First-principles data

1. Cu [Fm-3m], solute W on the (111) surface, unreconstructed, with the B step (close-packed, with a triangular microfacet), on the vicinal (332) surface with terraces 11.7 Å wide, one W per 7.6 Å of step, with W as an adatom on the terrace: RPBE on rescaled PBEsol geometries magnetic moment on the W atom 2.6 μ_B